substrate-free single-layer h-BN, one impact of a neutral 25 eV F atom, normally incident, impact parameters 0.71 Å (B, at the top) and 0.73 Å (N, at the top), 0 K, depth zero at the highest host atom, positive inward, negative outward
functional: r2SCAN molecular dynamics
remark: one trajectory, not a mean
projectile KE after 49.5 fs: 0.90 eV
projectile KE after 76.5 fs: 0.19 eV
projectile KE after 134.2 fs: 0.55 eV
projectile KE after 226.3 fs: 0.59 eV
projectile KE after 303.9 fs: 0.74 eV
projectile KE after 416.8 fs: 0.23 eV

β-phase Si3N4(0001), clean and reconstructed, one impact of a neutral 35 eV Ar atom, normal incidence, aimed 0.1 Å from the highest Si atom, along a line passing 0.10 Å from Si 0.6 Å below the top and 1.66 Å from N at the top, slab at 0 K, depths measured down from the host's highest atom, negative above it
functional: r2SCAN molecular dynamics
remark: one trajectory, not a mean
projectile KE after 1 fs: 35.02 eV
projectile KE after 6 fs: 34.94 eV
projectile KE after 11 fs: 34.18 eV
projectile KE after 16.2 fs: 30.11 eV
projectile KE after 22.2 fs: 8.12 eV
projectile KE after 23.5 fs: 4.07 eV

slab of Si0.5Ge0.5(100)-(2×1) with one Cl at each end of every surface dimer, one impact of a neutral 35 eV Ar atom, impinging along the normal 0.1 Å from the top atom (Cl), path 0.10 Å from Cl raised 2.0 Å above the top and 0.75 Å from Ge at the top, 0 K substrate, depth positive below the host's top atom, negative above
functional: r2SCAN molecular dynamics
remark: one trajectory, not a mean
projectile KE after 1 fs: 35.01 eV
projectile KE after 6 fs: 34.93 eV
projectile KE after 11 fs: 33.94 eV
projectile KE after 16.2 fs: 27.34 eV
projectile KE after 21.4 fs: 9.86 eV
projectile KE after 25.9 fs: 1.00 eV

α-quartz SiO2(0001) with 9.7 geminal silanols per nm², after adding 5.6 HF per nm², one impact of a neutral 25 eV Ar atom, incident along the normal, aimed at a point 0.1 Å from the highest Si atom, on a line that passes 0.63 Å from O 3.1 Å above the top and 0.63 Å from H 2.6 Å above the top, slab at 0 K, at the moment of the greatest force on the projectile
functional: r2SCAN molecular dynamics
remark: the total energy wasn't well conserved; one trajectory, not a mean
projectile's kinetic energy: 14.01 eV